Computed values

DD-PBE0 on HSE06 geometries gives a pair made of Hf at the Y position and Al at the Y position in bixbyite yttria (charge 0, spin 1/2, on the Y site with 6 O at a mean 2.28 Å and the Y site with 6 O at a mean 2.28 Å, about C1 symmetry, nucleus: Y with 6 O at 2.24 to 2.38 Å, 3.79 Å from the atom with the most spin) a N↑ − N↓ in the atom's Voronoi cell of 0.112 electrons.
PBE0-D3(BJ)//ωB97X-D3(BJ) gives the gas-phase ion-pair formation e⁻ + MgCpPh → MgCp⁺ + Ph⁻ + e⁻ (remark: not checked against measurements) a thermodynamic energy threshold E_thr at 0 K of 8.69 eV.
rev-vdW-DF2 gives 1,3-cyclohexadiene adsorbed on Mo(110) precovered with 1.7 C6H6 per nm² (1.75 nm² cell, chd: 1,3-cyclohexadiene) (remark: this method missed its lab check on clean surfaces; the clean surface's cell may differ in width) a weakening of adsorption relative to the clean surface (positive if weaker) of 0.18 eV.
r2SCAN predicts that H at an interstitial site in amorphous In-Sn oxide (In:Sn = 1:1 at. ratio) (charge state +1, H forms a hydroxyl on an O with two Sn neighbours (2.08, 2.29 Å) and one In (2.40 Å), nearest other O 1.47 Å from H) (remark: a learned potential made the glass; this method's wavenumbers just missed their lab check) has a harmonic O-H stretching frequency of 2707 1/cm, a d_O-H of 1.013 angstrom and a net charge on H by Bader partitioning of 0.64 e.